Computed values

1. orthorhombic AlGaInSb₃(100) slab (Imm2), 8.9 Å film: PBEsol E_surf 0.52 J/m²
2. orthorhombic Cu₃Co₂(001) slab (Immm), 12.2 Å film: PET-OMat-S (machine-learned potential) E_surf 1.80 J/m²
3. antifluorite Li₂Te(110) slab (Fm3̄m), 11.5 Å film: PBEsol E_surf 0.38 J/m²
4. tetragonal Hf₂SrBaO₆(100) slab (I4̄2m), 8.7 Å film: PBEsol E_surf 1.34 J/m²
5. t-NbLaO₄(001) slab, 8.6 Å film: PET-OMAD-S+D3(BJ) (machine-learned potential) E_surf 0.71 J/m²
6. CsInI2 (P-3m1), (10-10) surface, 4.5 Å film: PET-OMAD-S (machine-learned potential) E_surf 0.13 J/m²
7. tetragonal Ni₄LuP₂(001) slab (P4₂/mnm), 5.3 Å film: PBEsol E_surf 2.17 J/m²
8. monoclinic SnGeSb₂Te₅(010) slab (Cm), 6.1 Å film: r2SCAN+rVV10 (remark: doubtful: it includes the strain energy of another functional's geometry) E_surf 0.25 J/m²
9. ilmenite FeTiO₃(101̄1) slab (R3̄), 8.3 Å film: r²SCAN E_surf 1.27 J/m²
10. β-Si₃N₄(0001) slab, 4.4 Å film: BLYP (remark: doubtful: it includes the strain energy of another functional's geometry) E_surf 2.71 J/m² [expt.: Si3N4 (phase not stated): mean surface energy 1.8 J/m² (powder, clean, not oxidised)]
11. GeZrO4 (P21/m), (010) surface, 5.6 Å film: rigid-ion Morse (force field) E_surf 2.11 J/m²
12. monoclinic Al₃GaPAs₃(010) slab (Cm), 8.0 Å film: PET-OMAD-S (machine-learned potential) E_surf 0.79 J/m²
13. D1a Ni₄Mo(001) slab, 5.3 Å film: PBE (remark: doubtful: it includes the strain energy of another functional's geometry) E_surf 2.55 J/m²
14. hexagonal Mo₂ZrN₃(101̄0) slab (P6₃22), 8.7 Å film: LDA E_surf 2.59 J/m²
15. cubic LiAu₃(111) slab (Pm3̄m), 6.9 Å film: LDA (remark: doubtful: it includes the strain energy of another functional's geometry) E_surf 1.17 J/m²
16. orthorhombic GaNiPdAs(010) slab (Pmn2₁), 5.6 Å film: r²SCAN E_surf 1.25 J/m²
17. TiO₂(B), (100) face, 11.6 Å film: MACE-MPA-0+D3(BJ) (machine-learned potential) E_surf 1.52 J/m² [expt.: TiO2 (rutile, P42/mnm): mean surface energy 2.2 J/m² (anhydrous surface)]
18. tetragonal SnMg₂SiN₄(100) slab (I4̄), 7.1 Å film: PET-OMAD-S (machine-learned potential) E_surf 2.90 J/m²
19. rhombohedral Nb₂CO(101̄0) slab (R3̄m), 5.5 Å film: PBE E_surf 1.93 J/m²
20. alpha-AlLiO₂(112̄0) slab (R3̄m), 8.5 Å film: revPBE (remark: doubtful: it includes the strain energy of another functional's geometry) E_surf 2.06 J/m²
21. KCl(001) slab, 15.6 Å film: MACE-MPA-0+D3(BJ) (machine-learned potential) E_surf 0.24 J/m² [expt.: surface energy 0.11 J/m² (single crystal, (001) face, 298 K, in air, cleavage)]
22. trigonal MoVN₂(101̄0) slab (P3̄m1), 7.2 Å film: SevenNet-l3i5 (machine-learned potential) E_surf 1.90 J/m²
23. SiO2 (I-4), (110) surface, 12.5 Å film: PBEsol (remark: doubtful: it includes the strain energy of another functional's geometry) E_surf 1.70 J/m² [expt.: SiO2 (phase not stated): mean surface energy 0.287 J/m² (surface free energy in vacuo)]
24. Au2AgSn (P-6m2), (11-20) surface, 8.4 Å film: PBEsol E_surf 0.55 J/m²
25. CrFe2 (P-3m1), (10-10) surface, 13.7 Å film: MEAM (force field) E_surf 2.46 J/m²
26. trigonal ZnMg₂O₃(112̄0) slab (P3̄m1), 7.5 Å film: SevenNet-0 (machine-learned potential) E_surf 1.93 J/m²
27. hexagonal WZrC₂(112̄0) slab (P6̄m2), 4.6 Å film: r2SCAN+SOC (remark: doubtful: it includes the strain energy of another functional's geometry) E_surf 3.30 J/m²
28. C54 TiGe2 (Fddd), (001) surface, 11.0 Å film: revPBE (remark: doubtful: it includes the strain energy of another functional's geometry) E_surf 1.37 J/m²
29. 6H-ZnS (P63mc), (10-10) surface, 4.4 Å film: LDA E_surf 1.03 J/m²
30. ZrSi2 (Cmcm), (110) surface, 10.7 Å film: r²SCAN (remark: doubtful: it includes the strain energy of another functional's geometry) E_surf 1.89 J/m²
31. tetragonal ordered PbS₀.₅Se₀.₅(110) slab (P4mm), 15.3 Å film: PET-OMAD-S (machine-learned potential) E_surf 0.24 J/m²
32. rhombohedral AlCuAg(112̄0) slab (R3m), 5.7 Å film: EAM (force field) E_surf 1.27 J/m²